First-principles data

When a sheet of HfTiSe2Te2 (-1.2% uniaxial strain in its plane, at right angles to a shortest lattice vector) is calculated with PET-OMat-S (machine-learned potential), the strain-induced change in total energy is 0.887 meV atom⁻¹ and the uniaxial stress (tension positive) is -0.596 N/m. When orthorhombic O₂Si (space group Ima2) (+1.5% shear strain between [001] and [100]) is calculated with Vashishta (force field), the strain-induced change in total energy is 0.157 meV atom⁻¹ and the τ_shear is 0.195 GPa.